Computed values

| crystal | case | theory | shortest Co–Al interatomic distance [Å] | shortest Co–Ru interatomic distance [Å] | Bader partial charge on the Co solute [e] | Δδn (normal expansion, relative to clean GB) [Å] |
|---|---|---|---|---|---|---|
| Σ7(321)[1̄11] symmetric tilt GB of CsCl-type RuAl with Co replacing Ru | solute coverage of 3.0 nm⁻² | DFT (r2SCAN) | 2.44 | 2.60 | -1.37 | -0.11 |